DFT results

compound	space group	case	method	remark	result
ordered Hg0.5Zn0.5S0.5Se0.5	R3m	-	vdW-DF-cx	-	hole eff. mass (directional harmonic avg.) 0.104 mₑ
KScHf2O6	Amm2	-	PBE+U	-	hole eff. mass (directional harmonic avg.) 1.753 mₑ
WMo3S8	Pmm2	+3% biaxial strain in the (010) plane, other dimensions held	DFT-LDA	-	hole eff. mass (directional harmonic avg.) 0.666 mₑ
ordered Mg0.25Zn0.75O	P3m1	biaxially strained by +1.6% in the (0001) plane	PBEsol+D3	-	hole eff. mass (directional harmonic avg.) 0.648 mₑ; energy relative to the unstrained structure 3.206 meV/atom; average in-plane normal stress (+ tensile, − compressive) 2.558 GPa
AlN3Sc2	Immm	-	RPBE	-	hole eff. mass (directional harmonic avg.) 0.415 mₑ
AlInO3	R3c	-	GGA-PBEsol	-	hole eff. mass (directional harmonic avg.) 2.700 mₑ
Mg3Cd3Zn2O8	Pmm2	+1.5% biaxial strain in the (001) plane	GGA-PBE	-	hole eff. mass (directional harmonic avg.) 2.998 mₑ; energy relative to the unstrained structure 3.566 meV/atom; average in-plane normal stress (+ tensile, − compressive) 3.479 GPa
ordered YSc0.75In0.25N2	P2/m	under uniaxial strain of +2% in the [001] direction, other dimensions fixed	GGA-PBEsol	-	hole eff. mass (directional harmonic avg.) 0.433 mₑ; energy relative to the unstrained structure 5.577 meV/atom; stress along the uniaxial loading direction (positive for tension) 7.091 GPa
Al2BiLaO6	R32	P = 7.5 GPa	LAK	-	hole eff. mass (directional harmonic avg.) 1.762 mₑ
chalcopyrite magnesium silicon diphosphide	I-42d	biaxially strained by -1.5% in the (001) plane	mBJ	-	hole eff. mass (directional harmonic avg.) 0.448 mₑ
Y2BiNbO7	Imma	-	BLYP	-	hole eff. mass (directional harmonic avg.) 2.520 mₑ
BiIn3SeTe5	Cm	-	r²SCAN+D3(BJ)-ATM	-	hole eff. mass (directional harmonic avg.) 0.393 mₑ
VBr2 (vanadium dibromide)	P-3m1	at the lattice parameters of VI2	r²SCAN	doubtful	hole eff. mass (directional harmonic avg.) 4.215 mₑ
Ca2NiO6W	Fm-3m	-	GGA-PBEsol	doubtful	hole eff. mass (directional harmonic avg.) 0.676 mₑ
AsO4Ta	Cmmm	P = 4.5 GPa	GLLB-SC	-	hole eff. mass (directional harmonic avg.) 1.548 mₑ
Cu3NbSe3S	R3m	+2% biaxial strain in the (11-20) plane, other dimensions held	r²SCAN	-	hole eff. mass (directional harmonic avg.) 0.682 mₑ; energy relative to the unstrained structure 4.958 meV/atom; average in-plane normal stress (+ tensile, − compressive) 1.714 GPa